Ca₂Cu₂AsSb in Ama2, orthorhombic | optPBE-vdW (remark: doubtful: it includes the strain energy of another functional's geometry) | formation energy: -0.76 eV per atom
PdV₂Se₆ in C2/m, monoclinic | DFT (LDA) (remark: doubtful: it includes the strain energy of another functional's geometry) | formation energy: -0.58 eV per atom
AgBSe₂ in C2/c, monoclinic | DFT-PBEsol | formation energy: -0.03 eV per atom
MgZnO₂ in C2/m, monoclinic | DFT-r2SCAN (remark: doubtful: it includes the strain energy of another functional's geometry) | formation energy: -2.30 eV per atom
In4BP2As3 in R3m | DFT-r2SCAN | formation energy: -0.14 eV per atom
C6H4BClF3AsO2 in C2/c | r2SCAN+D3(BJ)-ATM | formation energy: -0.75 eV per atom
Ta₆PdPt in Pm3̄, cubic | DFT-HSE06 | formation energy: -0.36 eV per atom
KNaPuCl6 in Cm | MACE-MPA-0 (machine-learned potential) | formation energy: -1.95 eV per atom